First-principles data

(10-11) trigonal CaBe2P2 surface [P-3m1, no. 164], 8.7 Å thick layer | LDA | calculated VBM–CBM gap 1.00 eV
(010) monoclinic La2AlSi surface [P21/m, no. 11], 12.2 Å thick layer | HSE06 | calculated VBM–CBM gap 0.00 eV
BaMg5Au2 [Immm], (010) surface, 12.4 Å film | LDA | calculated VBM–CBM gap 0.00 eV
Ta2AlC MAX phase [P63/mmc], (10-10) surface, 5.3 Å film | HSEsol+SOC | calculated VBM–CBM gap 0.00 eV; vs experiment: bulk Ta2AlC (211 MAX phase, P63/mmc): band gap = 0 eV (a metal, no gap)
Hf2Zr3Se10 [C2/m] | rVV10 | calculated VBM–CBM gap 0.28 eV
La2HfZrPt2 [Ibam] | PBEsol | calculated VBM–CBM gap 0.00 eV
La5ScZn4, (110) film, about 8 Å thick, with Cu for the outermost Zn | HSE06 | calculated VBM–CBM gap 0.00 eV
(100) monoclinic InGaS2 surface [C2/c, no. 15], 11.7 Å thick layer | HSE06 | calculated VBM–CBM gap 0.30 eV
Ca4PtAu, (001) film, about 11 Å thick (on the ordered crystal's own axes), with Eu for the outermost Ca | HSE06 | calculated VBM–CBM gap 0.00 eV
(10-10) hexagonal Sc6PdSi2 surface [P-62m, no. 189], 6.3 Å thick layer | r2SCAN | calculated VBM–CBM gap 0.00 eV
rhombohedral PdPbF6 [R-3m, no. 166] | PBEsol | calculated VBM–CBM gap 1.35 eV
Ru2Co3, (001) film, about 13 Å thick ({110} on the underlying cubic axes), with Ir for the outermost Ru | PBEsol+DMFT | calculated VBM–CBM gap 0.00 eV
(010) monoclinic AgCdAlTe3 surface [Cm, no. 8], 6.6 Å thick layer | r²SCAN+D4 | calculated VBM–CBM gap 1.34 eV
NaLiTa2S4 [P-3m1] | r2SCAN | calculated VBM–CBM gap 0.79 eV
(100) tetragonal Mg2ZrRh surface [I4/mmm, no. 139], 10.7 Å thick layer | HISS | calculated VBM–CBM gap 0.00 eV
(010) orthorhombic RbBeCl3 surface [Cmc21, no. 36], 20.6 Å thick layer | r2SCAN | calculated VBM–CBM gap 5.92 eV